Computed values

| Crystal | Case | Functional | Remark | C_Q (e²qQ/h) of ¹⁷O [MHz] |
|---|---|---|---|---|
| amorphous In-Ga-Zn-O (In:Ga:Zn = 5:1:6) | O atom (bonded to 1 In and 3 Zn; 2.93 Å from the defect) at interstitial H (charge -1; as a hydroxyl; nearest metals Zn at 2.6 Å, In at 2.7 Å, Ga at 2.8 Å, In at 2.9 Å and In at 2.9 Å) | HSE06 on r2SCAN geometries | such values missed their lab check; a learned potential made the glass; it may ionize in a larger cell; metals trap two of the electrons, and in HSE06 such forms are almost never as stable as charge +1 | 1.34 |
| amorphous GaZnO_x (Ga/Zn = 5/1) | O atom (bonded to 2 Ga and 2 Zn at 1.88 to 2.08 Å), defect-free, quenched sample 8 | r2SCAN with semicore states | such values missed their lab check; a learned potential made the glass | -3.10 |